Computed values

With DFT (r2SCAN), we obtain for iridium interstitial in amorphous Si4O5N2 (charge +2, Fermi level at mid-gap, mean over cells' lowest sites) (remark: not checked against measurements; a learned potential made the glass) a solution energy with bulk iridium as the reference state of 6.04 eV and a solution energy relative to a free iridium atom of -1.06 eV.

Calculations on rutile TiO2 with 4 V for Ti and 1 Ti vacancy in 12 formula units (lowest arrangement found, stress-free, space group P1, the ideal rutile cell's axes a ≤ b) with r2SCAN+rVV10 (remark: not checked against measurements; another form of the cell is lower in this method; undoped rutile TiO2 comes out much too soft; includes local shifts around the defects) yield a site-averaged Ti polar displacement δa of 0.015 Å, an average b-axis polar displacement of titanium atoms of 0.060 Å and a polar displacement parallel to c averaged over titanium sites of 0.039 Å.

Calculations on a shorted capacitor of polar (Pca21) Hf0.5Zr0.5O2 (001) between Ti-ended TiN(111) electrodes (8 cation planes thick, ordered alloy, rock-salt TiN strained to fit the film, abrupt single-domain model, polarization counted from cubic fluorite, with Pt in place of the metal of the electrode's first plane at its top interface, polarized away from the top interface) with PBEsol with a finer k-mesh on r2SCAN+rVV10 geometries (remark: the same calculation in HSE06 missed its lab check; an electrode reconstructed; the film became distorted at an interface) yield an electron barrier height for polarization directed away from the interface of 2.30 eV, an electron barrier height for polarization directed toward the interface of 0.44 eV, a hole Schottky barrier height with polarization pointing away from the interface of 1.71 eV and a hole barrier height for polarization directed toward the interface of 3.57 eV.

Calculations on one Pt atom on free-standing pristine monolayer WSe2 in the 1H phase, under 4% biaxial tension (at the transition state for passing through) with r2SCAN+rVV10 (remark: the spin state depends on the k-mesh; the top is a crossing of two electronic states) yield a Hirshfeld atomic spin moment, Pt of 0.06 Bohr magnetons and a total spin magnetic moment of 2 Bohr magnetons.

With rev-vdW-DF2, we obtain for the band of the O-H stretch of hydrogen-bonded OH bonded to Si (the 3rd highest in wavenumber of 3 such; one mode per cell) at the reacting site after the step O-H* + SiMe3(NEt2) → O-SiMe2(NEt2)* + CH4 on a-SiO2 terminated by OH at an areal density of 4.1 nm⁻² (1.5 nm² cell) (remark: one small patch, and a learned potential made the glass; the product may have lower forms) an average length of the stretching bonds of 1.029 Å.

With LC-ωPBE-D3(BJ)/SMD//B3LYP-D4, we obtain for HF-mediated Zr–O bond scission in the ZrO2 model cluster Zr(OH)2F-OZr(OH)3 in water (3 further explicit waters, etchant at 1 mol/L, a path on which the metal first binds the new group) (remark: this method missed its lab check; the change with temperature is unreliable; the metal has fewer neighbors than in many solids, so may react far more easily than its film; the metal may hold too few waters; ωB97M-V's barriers on metals are below measured ones; forms with a further bridge, which can be much lower, were left out) a log10 of the Eyring rate constant per bond (s⁻¹) at 80 °C and 1 M etchant of 5.0.

With r2SCAN on HSE06 geometries, we obtain for Si incorporated on the Hf sublattice next to W incorporated on the Hf sublattice in HZO (HfZrO4) (Pc, monoclinic) (polar orthorhombic phase, Hf and Zr in alternate (001) planes, charge +1, spin 1/2, about C1 symmetry, nucleus: Zr with 7 O at 2.05 to 2.26 Å, 3.38 Å from the atom with the most spin) (remark: hardly checked against measurements for such a metal; the isotropic part lacks core polarization; in a test radical the isotropic part was over 25% off the all-electron value) a ⁹¹Zr anisotropic hyperfine coupling constant b (A∥ = a + 2b) of 0.71 MHz.

Calculations on Au incorporated on the W sublattice in hexagonal tungsten carbide (WC) (P-6m2, hexagonal) (rich limits set by the pure elements or spontaneous vacancies, ignoring other compounds) with RPBE on r2SCAN geometries (remark: not checked against measurements) yield a heat of solution of bulk gold at the W-rich limit of 5.39 eV and a heat of solution of bulk gold at the C-rich limit of 4.99 eV.

Calculations on a free-standing (01-11) film of 6 cation layers cut from hexagonal (P-3m1) La2O3 (indexed on a 3.9 × 3.9 × 6.1 Å cell, at +2% biaxial strain, bare) with HSE06 on r2SCAN+rVV10 geometries (remark: not checked against measurements; the k-mesh can miss a band edge) yield an energy from the valence band maximum to the vacuum level (average of both surfaces) of 5.54 eV, an Eea averaged over the two sides of 0.95 eV and a calculated VBM–CBM gap (counting any surface states) of 4.58 eV.

Calculations on a Ga atom (bonded to 4 O; 2.74 Å from the defect) at interstitial H (charge -1; as a hydroxyl; nearest metals Zn at 2.5 Å, Zn at 2.6 Å, Ga at 2.7 Å, In at 2.9 Å and Zn at 3.0 Å) in non-crystalline In–Ga–Zn oxide with [In]:[Ga]:[Zn] = 1:1:2 with HSE06 on r2SCAN geometries (remark: such values missed their lab check; a learned potential made the glass; metals trap two of the electrons, and in HSE06 such forms are almost never as stable as charge +1; includes a lasting rearrangement of the glass) yield a quadrupole interaction constant C_Q of the ⁷¹Ga nucleus of -8.2 MHz.

Calculations on a single Sb atom adsorbed on 4H-SiC(0001) whose top-layer Si atoms each carry one H (unreacted with the surface) with r2SCAN+rVV10 (remark: this method missed its lab check; rests on an intact structure that is metastable against reacting with the surface) yield an adsorption energy relative to the isolated gas-phase atom (positive = exothermic) of 0.14 eV.

Calculations on an O atom (neighbours Ga at 1.79 Å (which has 4 O), Ga at 1.88 Å (5 O), Ga at 1.99 Å (5 O); 1.44 Å from the defect) at an O vacancy (charge +2; the missing O was bonded to 3 Ga; nearest metals Ga at 1.6 Å, Ga at 2.1 Å, Ga at 2.2 Å, Ga at 3.1 Å and Ga at 3.3 Å) in amorphous-phase Ga2O3 with LAK on r2SCAN geometries (remark: such values missed their lab check; a learned potential made the glass; includes a lasting rearrangement of the glass) yield a ¹⁷O NMR quadrupolar coupling parameter C_Q of 4.19 MHz and a η (EFG) of 0.44.

Calculations on a Ga atom (bonded to 4 O; 3.22 Å from the defect) at an O vacancy with one H 2.1 Å away (charge -1; as H on metal; the missing O was bonded to 3 Ga; the metals nearest to the vacant site are Ga at 1.5 Å, Ga at 1.6 Å, Ga at 2.1 Å, Ga at 3.2 Å and Zn at 3.3 Å) in amorphous oxide of Ga and Zn in the atomic ratio 5:1 with DFT (r2SCAN) (remark: not checked against measurements; a learned potential made the glass; metals trap two of the electrons; without the cell's charged background, about 0.2 eV higher per unit of positive charge; with the core hole its sign may differ) yield a Ga 1s binding energy shift in the initial-state approximation, relative to the Ga mean in the pristine film of 0.12 eV and a Ga 1s BE shift (initial state only, same atom, defective minus pristine) of -0.11 eV.

With RPBE on r2SCAN geometries, we obtain for vacancy-mediated Bi diffusion in hexagonal niobium nitride (NbN) (P-6m2, hexagonal) (on N's site, paired with a vacancy of N) (remark: not checked against measurements) a solute–vacancy binding energy (positive = attractive) of 0.54 eV.

Calculations on Al incorporated on the Mg sublattice next to B incorporated on the Mg sublattice in rock-salt magnesium oxide (charge +1, spin 1/2, about Cs symmetry, nucleus: Al with 6 O at 1.91 to 2.07 Å, part of the defect, 3.5 Å from the atom with the most spin) with DD-PBE0 on HSE06 geometries yield a ∫(ρ↑ − ρ↓) dV over the atom's Voronoi cell of -0.001 electrons.

Calculations on an ordered monolayer of the silanetriol C10H7F17O3Si (O-H* + R-Si(OH)3 → O-Si(OH)2R* + H2O, R = 1H,1H,2H,2H-perfluorodecyl) on hydroxylated wurtzite ZnO(0001), with 5.6 bridging OH per nm² (2.77 molecules per nm², 1 per cell) with rev-vdW-DF2 (remark: this kind of calculation missed its lab check; the polar slab has an unscreened field; the silanes aren't cross-linked; protons moved, so the layer isn't quite the equation's product; includes a rearrangement of the surface) yield a z_max(molecules) − z_max(uncoated surface), excluding H atoms of 12.0 Å.

With harmonic transition-state theory on optB88-vdW//rev-vdW-DF2, we obtain for the SiH2N(CH3)2–H bond-breaking step SiH3N(CH3)2* → SiH2N(CH3)2* + H* on Si-terminated t-MoSi2(112) with 1.8 C6H6 nm⁻² preadsorbed (1.65 nm² cell) (remark: the same calculation in rev-vdW-DF2 missed its lab check on clean surfaces' barriers; an adsorbed state may be short-lived; the barrier may be too high, as the path starts above the reactants' lowest state; may be too fast, as any rise to the separated fragments isn't counted) a decadic logarithm of the forward rate coefficient in s⁻¹ at 200 °C of 7.0, a decadic logarithm of the forward rate coefficient in s⁻¹ at 300 °C of 8.2 and a decadic logarithm of the forward rate coefficient in s⁻¹ at 400 °C of 9.0.

Calculations on an O atom (of a hydroxyl; neighbours Ga at 1.93 Å (which has 5 O), Zn at 1.99 Å (3 O), In at 2.45 Å (5 O); H at 0.999 Å; 1.0 Å from the defect) at interstitial H (charge -1; as a hydroxyl; nearest metals Ga at 2.4 Å, Zn at 2.5 Å, Ga at 2.8 Å, In at 2.8 Å and Zn at 3.0 Å) in non-crystalline In–Ga–Zn oxide with [In]:[Ga]:[Zn] = 1:4:1 with LAK ΔSCF on r2SCAN geometries (remark: a learned potential made the glass; metals trap two of the electrons, and in HSE06 such forms are almost never as stable as charge +1; without the cell's charged background, about 0.2 eV higher per unit of positive charge) yield a ΔEB(O 1s) with respect to the pristine-film O average of 0.69 eV.

Calculations on an added argon atom in amorphous TiN (in one cell, at the highest saddle of the easiest endless path, with nearby atoms N 2.36, N 2.37, Ti 2.37, Ti 2.39, Ti 2.48, N 2.55, N 2.60, Ti 2.72 Å away, without zero-point energy) with DFT (r2SCAN) (remark: not checked against measurements; the glass itself settled at a site, which makes this unsure; a most stable site has a host atom moved to another place, and a lower one may have been missed; for H in metallic glasses such barriers are mostly above the measured ones; a learned potential made the glass) yield a diffusion energy barrier of 5.33 eV.

Calculations on S diffusion along the (11-24)[1-100] symmetric tilt grain boundary in hcp Ru with DFT-PBEsol (remark: the same calculation in r2SCAN missed its lab check) yield a segregation energy from the energetically most favorable site in bulk ruthenium (negative if exothermic) of -2.52 eV.

With r2SCAN+rVV10, we obtain for Mg incorporated on the Sb sublattice in monoclinic BiSbTe3 (P2/m, monoclinic) (an ordered alloy) a Bader charge on Mg for defect charge state q = -1 of 1.61 e.

Calculations on an O atom (bonded to 3 In and 1 Ga; 2.90 Å from the defect) at interstitial H (charge +1; as a hydroxyl; nearest metals Ga at 2.3 Å, Ga at 2.4 Å, Ga at 2.7 Å, Ga at 2.8 Å and In at 2.9 Å) in amorphous In-Ga oxide (In:Ga = 1:1) with HSE06 on r2SCAN geometries (remark: such values missed their lab check; a learned potential made the glass) yield a ¹⁷O NMR quadrupolar coupling parameter C_Q of -1.91 MHz.

Calculations on a Ga atom (bonded to 4 O; to 5 O without the defect; 1.67 Å from the defect) at an O vacancy (charge +2; the missing O was bonded to 2 In and 2 Ga; nearest metals Ga at 1.7 Å, Ga at 2.2 Å, In at 2.5 Å, In at 2.9 Å and Ga at 3.1 Å) in amorphous oxide of In and Ga in the atomic ratio 1:5 with LAK on r2SCAN geometries (remark: such values missed their lab check; a learned potential made the glass; includes a lasting rearrangement of the glass; the sign means little, as η is near 1) yield a quadrupole interaction constant C_Q of the ⁷¹Ga nucleus of 21.5 MHz.

With LAK on r2SCAN geometries, we obtain for an O atom (bonded to 4 Zn; 3.91 Å from the defect) at an O vacancy holding one H (charge -1; as H on metal; the missing O was bonded to 1 Ga and 3 Zn; nearest metals Ga at 1.6 Å, Zn at 1.8 Å, Zn at 2.1 Å, Zn at 2.7 Å and Ga at 3.2 Å) in amorphous oxide of Ga and Zn in the atomic ratio 1:5 (remark: such values missed their lab check; a learned potential made the glass; metals trap two of the electrons, and in HSE06 such forms are almost never as stable as charge +1) a ¹⁷O NMR quadrupolar coupling parameter C_Q of -2.08 MHz.

With r2SCAN on HSE06 geometries, we obtain for Si on Hf's site next to W on Hf's site in monoclinic HfO2 (P21/c) (charge +1, spin 1/2, about C1 symmetry, nucleus: W with 7 O at 1.91 to 2.22 Å, part of the defect and with the most spin) a ∫(ρ↑ − ρ↓) dV over the atom's Voronoi cell of 0.730 electrons.

Calculations on the Si–O cleavage of Si(CH3)2(OH)–OSiH3 by the HO2⁻ anion in water, with the O–O bond of the anion intact, as a cluster model of low-k organosilicate (3 further explicit waters, etchant at 1 mol/L, associative path) with B3LYP-D4/C-PCM (remark: this method missed its lab check) yield a free-energy increase ΔG at 25 °C between the two states identified by ωB97M-V as setting the barrier of 72.2 kJ/mol.

Calculations on the reaction Ni(iPr-amd)2* → Ni(CH3CH(CH3)NC(CH3)NC(CH3)CH3)(iPr-amd)* + H* on Al/Ni-terminated NiAl(110) precovered with 1.8 CH3CH(CH2)CH3 per nm² (1.64 nm² cell, iPr-amd: N,N'-diisopropylacetamidinate) with RPBE//rev-vdW-DF2 (remark: the reactant is unbound in this method, so this means little) yield a forward activation barrier from the adsorbed reactant of 1.04 eV.

With r2SCAN+rVV10//rev-vdW-DF2, we obtain for SiI3OCH(CH3)2* → CH3CH(CH3)O* + SiI3* on the Si/Ti-terminated C54-TiSi2(131) surface, indexed with a < b < c (remark: not checked against measurements; an adsorbate has partly split) a ΔrE for separately adsorbed species of -0.95 eV.

Calculations on an O atom (neighbours Zn at 1.95 Å (which has 4 O), Zn at 1.97 Å (4 O), In at 2.14 Å (5 O), In at 2.28 Å (4 O); 3.15 Å from the defect) at an O vacancy (charge 0; the missing O was bonded to 3 In and 1 Zn; nearest metals In at 2.0 Å, Zn at 2.4 Å, In at 2.5 Å, In at 2.5 Å and In at 3.0 Å) in non-crystalline In–Ga–Zn oxide with [In]:[Ga]:[Zn] = 1:3:6 (1 eV broadening, energy scale calibrated to ZnO's measured peak) with r2SCAN with half a core hole (remark: such values missed their lab check; a learned potential made the glass; it may ionize in a larger cell) yield a photon energy at which the O K-edge absorption cross section first reaches 0.25 Mb of 530.63 eV, an O K-edge absorption centroid position in the 528–548 eV window of 538.17 eV, an energy of the 1st of 3 peaks in the oxygen K-edge X-ray absorption spectrum of 534.8 eV, an O K-edge absorption peak energy (2nd of 3 peaks) of 537.2 eV and an O K-edge absorption peak energy (3rd of 3 peaks) of 546.0 eV.

With DFT (r2SCAN), we obtain for an ordered alloy with arsenic at a site fraction x = 1/8 on the phosphorus sublattice of indium phosphide (InP) (F-43m, cubic) (neutral In8P7As cell of symmetry F-43m, in shear on (111) along [11-2], other stresses relaxed) (remark: on a coarse k-mesh that may miss the band edges) an energy gap Eg at the strain where the r2SCAN stress is largest (top of the filled states to bottom of the empty states, vanishing if the solute adds free electrons or holes) of 0.00 eV.

With transition-state theory with Eckart tunneling on PBE0-D3(BJ)//ωB97X-D3(BJ), we obtain for the gas-phase protolysis Nb((CH3)3CN)(N(CH3)2)3 + CH3OH → Nb((CH3)3CN)(N(CH3)2)2(CH3O) + HN(CH3)2 (remark: the same calculation in ωB97M-V missed its lab check on rates; overstated, as the saddle lies below the reactants) a log10 k_HPL at 100 °C (k in cm³/molecule/s) of -11.8, a log10 k_HPL at 200 °C (k in cm³/molecule/s) of -12.5, a log10 k_HPL at 300 °C (k in cm³/molecule/s) of -12.8 and a log10 k_HPL at 400 °C (k in cm³/molecule/s) of -13.1.

Calculations on a Zn atom (bonded to 2 C, and to N of the surface) of intact adsorbed ZnMe2 on clean (100) surface of TiN (coverage 0.86 per nm²) with RPBE ΔSCF on r2SCAN+rVV10 geometries (remark: its lab check passed, but had no case like this; its calibration, in a metal, may not carry over) yield a Zn 2p3/2 BE (vs. EF, one-point calibration to experiment) of 1022.02 eV.